DFT results

[transition-state theory on r²SCAN+rVV10] bare W(110), reaction SiH3(nBu) → C4H11Si* + H* (by C-H scission; SiH3(nBu) = butylsilane), 1.13 nm² cell, gas at 10 Pa (remark: this method missed its lab check on sticking probabilities; a lower path may exist; assumes that the H is carried off; with estimated vibrations): log10 of the net rate per site in s⁻¹ at 150 °C, ignoring competing reactions = 4.0, log10 of the net rate per site in s⁻¹ at 250 °C, ignoring competing reactions = 4.4, log10 of the net rate per site in s⁻¹ at 350 °C, ignoring competing reactions = 4.4, log10 of the net rate per site in s⁻¹ at 450 °C, ignoring competing reactions = 4.3
[r²SCAN on r²SCAN+rVV10 geometries] clean m-HfO₂(001), surface Hf atom (bonded to 6 O; 0.8 Å below the adsorbate-free surface's top heavy atom) beside intact adsorbed acetic acid, θ = 0.95 nm⁻² (remark: the surface is metastable, as it has a lower form; at best metastable, as a reacted form is lower; a bond of the surface opens): Bader atomic charge q(Hf) in the electronic ground state = 2.65 e, QTAIM charge of Hf in the presence of the core hole, including the hole's charge = 2.79 e
[HSE06 on r²SCAN geometries] non-crystalline InGaZnO₄, O atom (bonded to 1 In, 1 Ga and 1 Zn; 2.84 Å from the defect) at an O vacancy holding one H (charge -1; as H on metal; the missing O was bonded to 3 In and 1 Zn; nearest metals Zn at 1.5 Å, Zn at 1.7 Å, Zn at 1.8 Å, Zn at 2.4 Å and Zn at 3.2 Å) (remark: such values missed their lab check; a learned potential made the glass; metals trap two of the electrons, and in HSE06 such forms are almost never as stable as charge +1; includes a lasting rearrangement of the glass): C_Q(¹⁷O) = -3.79 MHz
[a mean-field microkinetic model on rev-vdW-DF2 (worse than guessing on published processes)] thermal ALD of CuAl2 on Al-terminated θ-CuAl2(001) from Cu(acac)2, then AlH3(N(CH3)3), doses: 10 Pa for 2 s then 100 Pa for 10 s, with 5 s purges, acac: acetylacetonate (remark: this model missed its lab check; the precursor already loosens a ligand as it lands; the model has no sink for the precursor's carbon, so any that stays limits growth; saturation is unsure, as dense layers rebuild the surface; the cycles deposit an excess of the co-reactant's metal, with solid Al2O3 favoured; the co-reactant alone keeps depositing its own metal): net Al gain per ALD cycle at a substrate temperature of 200 °C = 1.2e+06 atoms/nm², net Cu gain per ALD cycle at a substrate temperature of 200 °C = 0.017 atoms/nm², net Al gain per ALD cycle at a substrate temperature of 300 °C = 6.8e+06 atoms/nm², net Cu gain per ALD cycle at a substrate temperature of 300 °C = 0.014 atoms/nm²
[HISS + one-dimensional multiphonon theory with HSE06 coupling] α-Al₂O₃, Os substitutional on Al, overall spin moment 1 μB when the defect charge is -4, 2 μB when it is -5, metastable arrangement when it is -4 (remark: one charge is never the lowest (negative U); the same atoms are lower as another defect; an unsure charge correction; the repulsion is overstated; such values missed their lab check badly, and real capture can be far faster): electron-capture cross section of the -4 charge state at 300 K, direct multiphonon process = 3.7e-22 cm²
[PBEsol] Ru₂Al₃ in No. 139, randomly distributed Al_Ru substitutional defects, 12.0 defects per 100 lattice sites, i.e. 30% of the Ru sublattice: crystal density = 5.61 g/cm^3, volumetric strain with respect to the ideal crystal with an equal number of sites (error bar of at least 0.5 percentage points) = 4.8 %
[PBE0-D3(BJ)/SMD//B3LYP-D4] aqueous cleavage of the Si-N bond of Si(NHSiH3)3-NH2 (a cluster model of silicon nitride) by water (helped by NH4⁺), associative pathway, 3 additional explicit waters, etchant concentration 1 mol/L (remark: this method missed its lab check; the vibrations don't confirm a saddle): G_rel of the Si–O bond-forming, H-transfer transition state TS1 (25 °C, zero at separated reactants) = 57.2 kJ/mol
[r²SCAN+rVV10] W_6 on fully CH₃-terminated Si(111) (one CH₃ on each top Si atom), lowest-energy structure found, unreacted with the surface (remark: this method missed its lab check; rests on an intact structure that is metastable against reacting with the surface): energy gain per atom on clustering of isolated adatoms (positive if clustering is favorable) = 4.18 eV, adatom detachment energy (one atom, final state an isolated adatom) = 5.86 eV, fragmentation energy into adsorbed clusters of 4 and 2 atoms = 8.04 eV, fragmentation energy into adsorbed clusters of 3 and 3 atoms = 8.90 eV